{"formula": "low-density a-InGaZnO4 (ρ = 5.53 g/cm³)", "case": "O atom (neighbours Ga at 1.80 Å (which has 4 O), Zn at 1.95 Å (4 O), In at 2.08 Å (3 O); 1.72 Å from the defect) at an O vacancy (charge 0; the missing O was bonded to 3 In and 1 Ga; nearest metals In at 2.2 Å, Ga at 2.2 Å, In at 2.4 Å, In at 2.8 Å and In at 3.0 Å)", "xc": "r²SCAN", "remark": "such values missed their lab check; a learned potential made the glass", "nuclear quadrupole coupling constant C_Q of ¹⁷O [MHz]": 4.06, "EFG asymmetry parameter η": 0.57}
{"formula": "iridium monosilicide (IrSi)", "sg": "Pnma, No. 62", "case": "C_i diffusion, highest-energy transition state of 3D migration, C with 3 Si and 1 Ir neighbors, host Si off-site", "xc": "r²SCAN", "nearest C–Si separation [Å]": 1.79, "nearest C–Ir separation [Å]": 2.01, "distance from C to the nearest ideal Si lattice site (vacant) [Å]": 1.09, "carbon hopping distance [Å]": 0.97}
{"formula": "gaseous Zr(OiPr)", "case": "name: isopropoxozirconium", "xc": "PBE0-D3(BJ)//ωB97X-D3(BJ)", "remark": "not checked against measurements", "vertical ionization potential [eV]": 5.69, "adiabatic ionisation potential (AIP) [eV]": 5.63, "EA (vertical) [eV]": 0.41, "EA_adiab [eV]": 0.52, "VDE (anion) [eV]": 0.64}
{"formula": "a regular O atom near the interface of amorphous SiO2 on amorphous InGaZnO4 (model 2)", "case": "3.4 Å into the amorphous InGaZnO4 from interface 2, total charge +1, reaction: O-H → H on another O, sought towards the channel's middle", "xc": "r2SCAN + transition-state theory with a kT/h prefactor", "remark": "one path at one site in one model; the products have a lower arrangement; not checked against measurements", "log10(k_reverse [s⁻¹]) at 125 °C, incl. ZPE": 1.3, "log10(k_reverse [s⁻¹]) at 400 °C, incl. ZPE": 6.3}
{"formula": "cubic Y2O3", "sg": "Ia-3", "case": "vacancy of O, in its lowest form at each charge", "xc": "HSE", "remark": "the supercell may bias an open shell's anisotropy; not checked against measurements", "ε(+1/0) − E_VBM at ΔV/V = -1.5% (hydrostatic) [eV]": 4.200, "ε(+1/0) − E_VBM at ΔV/V = +1.5% (hydrostatic) [eV]": 4.185, "ε(+1/0) − E_VBM at -2% (001) biaxial strain, lowest-energy orientation [eV]": 4.164, "ε(+1/0) − E_VBM at +2% (001) biaxial strain, lowest-energy orientation [eV]": 4.119, "(+1/0) charge transition level above the VBM at -1% strain under uniaxial stress along [110], most favorable defect orientation [eV]": 4.192, "(+1/0) charge transition level above the VBM at +1% strain under uniaxial stress along [110], most favorable defect orientation [eV]": 4.184}
{"formula": "Ca2Pt2Ge", "sg": "C2/c, No. 15", "case": "structure optimized with r2SCAN, axes chosen so that a > c > b", "xc": "HSE", "ρλ product (constant mean free path, from the direction-averaged conductivity) [×10⁻¹⁶ Ω m²]": 19.2}
{"formula": "TiAl3-type TaPd3", "xc": "r2SCAN with spin–orbit coupling", "remark": "not checked against measurements", "λ": 0.184, "λtr along the a axis": 0.190, "transport electron-phonon coupling strength λtr for current along c": 0.186, "logarithmically averaged phonon energy ħω_log [meV]": 15.3}
{"formula": "Si3Ge (P-4m2) with In on 6.25% of the Ge sites (7.5×10²⁰ cm⁻³)", "case": "ordered alloy, periodic array of neutral dopants, at the undoped r2SCAN lattice, no spin-orbit coupling", "xc": "r²SCAN", "remark": "not checked against measurements", "dopant-induced VB edge shift (host-core reference) [eV]": 0.155, "fraction of spectral weight preserved at the valence band edge [%]": 90, "In share of the VB edge [%]": 5.8, "energy shift of the bottom of the conduction band on doping, with the cores of the host atoms lined up [eV]": 0.060, "fraction of spectral weight preserved at the conduction band edge [%]": 97, "In character of the CBM [%]": 3.2}
{"formula": "phosphorus-substituted Al0.75Sc0.25N in the wurtzite structure at an anion-site concentration of 8.33%", "case": "σ = 0, Al36Sc12P4N44 SQS (one configuration), lowest path found for P reversal of 48 f.u., no constraint on the path", "xc": "HSE06 on r2SCAN+rVV10 geometries", "remark": "not checked against measurements", "polarization reversal barrier [meV per formula unit]": 69.3}
{"formula": "wurtzite cadmium selenide", "sg": "P63mc, No. 186", "case": "interstitial W atom", "xc": "r2SCAN+rVV10 with HSE06 band edges", "remark": "a lower state may be missing; an unsure finite-size correction", "zero-phonon line (ZPL) for hole capture at q = +2 [eV]": 1.18, "relaxation energy for hole capture in charge state +2 [eV]": 0.55, "average phonon energy for hole capture in charge state +2 [meV]": 14, "lower bound on the Huang–Rhys factor S for hole capture in charge state +2": 38.2, "classical barrier for nonradiative hole capture in charge state +2 [eV]": 0.18, "PL band width W(300 K) for hole capture by the +2 state [eV]": 0.40}
{"formula": "model native oxide of Cu: Cu2O(100), bridging OH coverage 5.6 per nm²", "case": "reaction AlMe3 → AlMe2* + Me* (AlMe3 = trimethylaluminium), 1.43 nm² supercell", "xc": "optB88-vdW//r2SCAN+rVV10", "remark": "not checked against measurements", "annealed-surface reaction energy, separated reactants to adsorbed products [eV]": -0.72}
{"formula": "amorphous ternary oxide containing gallium and zinc in a mole ratio of 1 to 5", "case": "O atom (neighbours Zn at 1.95 Å (which has 4 O), Zn at 1.97 Å (4 O), Zn at 1.99 Å (3 O), Zn at 2.04 Å (4 O); 3.16 Å from the defect) at an O vacancy (charge +1; the missing O was bonded to 1 Ga and 2 Zn; nearest metals Zn at 1.7 Å, Zn at 1.8 Å, Ga at 2.5 Å, Zn at 2.7 Å and Zn at 2.8 Å)", "xc": "HSE06 on r2SCAN geometries", "remark": "a learned potential made the glass; this form is never the stable one in HSE06", "s-channel spin population in the atom's projector augmented-wave sphere [electrons]": 0.004, "atomic p spin population (PAW sphere) [electrons]": 0.049}
{"formula": "gaseous InMe3(NH3)", "case": "name: amminetrimethylindium", "xc": "r2SCAN-D4//ωB97X-D3(BJ)", "remark": "not checked against measurements; the ion is at best metastable", "anion VDE (anion is a weakly bound complex of fragments) [eV]": 1.21}
{"formula": "Ge–F bond-breaking reaction of Ge(OH)3-F with HCl in water", "case": "3 more waters included explicitly, 1 mol dm⁻³ etchant with its components already associated, proceeds associatively", "xc": "LC-ωPBE-D3(BJ)/SMD//B3LYP-D4", "remark": "this method missed its lab check", "overall free-energy barrier ΔG‡ (25 °C, largest climb from the reactants or any earlier minimum) [kJ/mol]": 31.8, "decadic logarithm of the Eyring–Polanyi rate per bond in s⁻¹ at 25 °C with the pre-formed etchant complex at 1 mol dm⁻³": 7.2}
{"formula": "an extra Al atom in hydrogenated amorphous silicon carbonitride (SiCN:H) with 21% H", "case": "charge 0, mean over cells' lowest sites", "xc": "r2SCAN+rVV10 on r2SCAN geometries", "remark": "not checked against measurements; the glass is a bond-switching model; the guest binds to a flaw of the glass in some cells; an electronic state is unsure", "heat of solution relative to bulk Al [eV]": -2.28, "E_sol (ref. free Al atom) [eV]": -6.02}
{"formula": "gaseous PMe2(OiPr)", "xc": "PBE0-D3(BJ)", "total dipole moment [D]": 0.35, "HOMO energy level [eV]": -6.37, "computed HOMO-LUMO separation [eV]": 6.24, "E_ZPE [kJ/mol]": 456.6, "S° at T = 298 K [J/(mol K)]": 409, "harmonic frequency of the strongest IR band [1/cm]": 1014}